First-principles data

1. SSeW, neutral S monovacancy in a sheet, 36 atoms per supercell: PBE thickness between the outermost atoms 3.373 Å, mean outward relaxation of the nearest neighbours around the defect -0.025 Å, maximum host-atom displacement 0.096 Å